[r²SCAN] BaCu2S2 (space group Pnma), (001) surface, ending in CuS over Cu, from the bulk band edges: ionization potential = 4.23 eV
[r2SCAN with HSE06 band edges] Ca₂LaNbO₆ (space group Pc, No. 7): p type limit above valence band = 2.25 eV, n type limit below conduction band = 1.03 eV
[r²SCAN] NiPd₂Te₂ (space group Ibam, No. 72), isolated Cu impurity (remark: it replaces Pd): heat of solution at saturation = 0.45 eV, change of volume = -0.3 Å³ per solute atom
[HSE] BaCdS₂ (space group Pnma, No. 62), (001) facet, top layer S, then Cd, from the bulk band edges: electron affinity = 3.79 eV